Computed values

We ran SevenNet-l3i5 (machine-learned potential) on tetragonal AgZnPS₄ (space group I4̄) and found that its bulk modulus is 36 GPa. We ran PBEsol on HfAuAg (space group P4/nmm) and found that its bulk modulus is 142 GPa. When the Ga_Cd defect (site 4 of 7) in trigonal Cd₇HgSe₇Te (space group P3m1) (x_Ga = 4.76%) is calculated with HSE06, the computed widest gap near the Fermi level is 0.506 eV and the computed gap between filled and empty levels is 0.000 eV. When a (110) film of ScPt (thickness t ≈ 14 Å) is calculated with PBEsol, the density of states within about 0.2 eV of the Fermi level is 0.618 states/eV per atom. When the Sn_P defect in hexagonal BaAuP (space group P6₃/mmc) (x_Sn = 12.5%) is calculated with HSE06, the density of states within about 0.4 eV of the Fermi level is 0.135 states/eV per atom. We ran EAM (force field) on the (101̄0) surface plane of hexagonal TiTaAl (space group P6₃/mmc) (t_film = 7.9 Å) and found that its surface energy is 1.3 J/m². When SrNi4In2 (space group I4/mcm) is calculated with vdW-DF-cx (remark: doubtful: it includes the strain energy of another functional's geometry), the energy of formation is -0.2 eV per atom. We ran HSE06 on the (100) surface plane of monoclinic Mn₄GaAl₅ (space group C2/m) (t_film = 11.8 Å) and found that its net moment is 1.4 μB per atom. We ran GW (G0W0 from r2SCAN) on monoclinic CdZn₃S₂Se₂ (space group Pm) and found that its computed widest gap near the Fermi level is 2.433 eV and its computed gap between filled and empty levels is 2.433 eV. When the Ag_Rh defect (site 4 of 5) in trigonal Rh₅Co₇ (space group P3m1) (x_Ag = 20%) is calculated with TM, the density of states within about 0.4 eV of the Fermi level is 1.060 states/eV per atom, the spin polarisation near the Fermi level is -25.61 %, the net spin moment of the cell is 14.29 μB and the largest spin moment on one atom is 1.956 μB. We ran HSE06 on the neutral v_Si defect in orthorhombic V₂MoSi (space group Ama2) (supercell of 32 atoms) and found that its density of states within about 0.4 eV of the Fermi level is 0.595 states/eV per atom. We ran MACE-MPA-0 (machine-learned potential) on tetragonal BaCu₂P₂ (space group P4/nmm) and found that its bulk modulus is 70 GPa.